Calculated properties

formula	space group	functional	remark	result
Mo3Ga2	P4/mbm	SOGGA11	-	reflectance at 589 nm 51.63 %; refractive index at 589 nm 4.217; extinction coefficient at 589 nm 2.767; refractive index at 193 nm 1.719; extinction coefficient at 193 nm 1.549
La2Li3AlGe4	P-4m2	PBEsol+D3	doubtful: it includes the strain energy of another functional's geometry	formation energy -0.67 eV per atom